Task: estimate the N12 result for CsAu2As (space group Cmcm) (remark: doubtful).
Answer: m_h* (harmonic average over directions) 0.624 m0

Task: estimate the rMGGAC result for an isolated sheet of CrS2 (space group R3m) (3L).
Answer: m_h* (harmonic average over directions) 1.845 m0

Q: What does r2SCAN+D3(BJ)-ATM give for KNaPH (space group P3m1)?
A: The m_h* (harmonic average over directions) is 1.073 m0.

Q: What does revTPSS give for Cd2BiSbO6 (space group R3)?
A: The m_h* (harmonic average over directions) is 2.097 m0.

Task: estimate the DFT (PBEsol) result for Zn3CdSe8 (space group R-3).
Answer: m_h* (harmonic average over directions) 0.351 m0, Hill shear modulus 26.93 GPa, Hill-averaged Young's modulus 71.16 GPa, highest phonon frequency at q = 0 for the cell used in the calculation 262.0 cm-1, alloy formation enthalpy from the Pa-3 parent compounds CdSe2 and ZnSe2 3.800 meV/atom and ν (Hill average) 0.321

Q: What does DFT (r2SCAN) give for ZnSiO3 (space group Amm2) (remark: doubtful)?
A: The m_h* (harmonic average over directions) is 1.867 m0.

Task: estimate the vdW-DF result for Sr3SiS (space group Imma).
Answer: m_h* (harmonic average over directions) 1.387 m0

Q: What does DFT (r2SCAN) give for rocksaline MgWN2?
A: The m_h* (harmonic average over directions) is 0.370 m0.

Task: estimate the DFT (PBEsol) result for CsPbTlCl6 (space group P312) (remark: doubtful).
Answer: m_h* (harmonic average over directions) 7.432 m0

Task: estimate the DFT (r2SCAN) result for Rb2KRhCl6 (space group P-3m1) (remark: doubtful).
Answer: m_h* (harmonic average over directions) 5.087 m0

Q: What does vdW-DF-cx give for Li3PSSe3 (space group Cm)?
A: The m_h* (harmonic average over directions) is 1.087 m0.

Task: estimate the DFT (LDA) result for BeAg2I4 (space group I-42m).
Answer: m_h* (harmonic average over directions) 0.588 m0

Task: estimate the DFT (r2SCAN) result for Cd3ZnS2Te2 (space group P3m1).
Answer: m_h* (harmonic average over directions) 0.319 m0

Task: estimate the r2SCAN+rVV10 result for an isolated sheet of tungstenite (WS2) (space group P63/mmc) (4L).
Answer: m_h* (harmonic average over directions) 0.671 m0

Q: What does hybrid DFT (HSE06) give for Mg2Cd2SeTe3 (space group Pm)?
A: The m_h* (harmonic average over directions) is 0.435 m0.

Task: estimate the DFT (LDA) result for CsPSSe2 (space group Immm).
Answer: m_h* (harmonic average over directions) 0.995 m0

Task: estimate the r2SCAN+D4 result for an isolated sheet of BiSbSe2Te (space group R3m) (1 ML).
Answer: m_h* (harmonic average over directions) 0.485 m0

Q: What does HLE16 give for CsTl2NbTe4 (space group I-42m) (remark: doubtful)?
A: The m_h* (harmonic average over directions) is 0.704 m0.

Task: estimate the optB88-vdW result for Sr2AuN (space group R3m).
Answer: m_h* (harmonic average over directions) 2.803 m0

Q: What does rVV10 give for an isolated sheet of AgInP2Se6 (space group P-31c) (2L)?
A: The m_h* (harmonic average over directions) is 0.607 m0.

Task: estimate the MS1 result for Mg2Zn2Se3Te (space group Cm).
Answer: m_h* (harmonic average over directions) 0.381 m0

Task: estimate the DFT (r2SCAN) result for CsRb3Br4F4 (space group Amm2) (remark: doubtful).
Answer: m_h* (harmonic average over directions) 2.361 m0

Q: What does r2SCAN+D3(BJ) give for HfPt3S8 (space group C2/m) (remark: doubtful: differences from other cells or methods may come from unequal k-meshes, smearings or other settings)?
A: The m_h* (harmonic average over directions) is 1.087 m0.

Q: What does r2SCAN+D3(BJ) give for Hg3InGa2Te3I3 (space group P31m)?
A: The m_h* (harmonic average over directions) is 0.346 m0, the Hill shear modulus is 11.25 GPa, the Hill-averaged Young's modulus is 28.58 GPa, the alloy formation enthalpy from the P3m1 parent compounds HgGaTeI and HgInTeI is 0.302 meV/atom and the ν (Hill average) is 0.270.